Simulation summary

## amorphous form of InGaZnO4, In atom (bonded to 5 O; 3.19 Å from the defect) at an O vacancy holding one H (charge +1; as H on metal; the missing O was bonded to 1 In, 1 Ga and 1 Zn; nearest metals Zn at 2.0 Å, Ga at 2.0 Å, In at 2.5 Å, Ga at 2.7 Å and Ga at 3.1 Å)
r²SCAN results
remark: not checked against measurements; a learned potential made the glass; without the cell's charged background, about 0.2 eV higher per unit of positive charge; with the core hole its sign may differ
initial-state In 1s core-level binding energy shift relative to the In average in the defect-free film: 0.68 eV
In 1s binding energy shift in the initial-state approximation, relative to the same atom without the defect: -0.04 eV